Calculated properties

According to r2SCAN, Sc6OsSi [Pm-3] has a V/N of 20.2 Å^3/atom. At the r2SCAN+D4 level, TeSe2 [P2/m] shows a V/N of 30.3 Å^3/atom.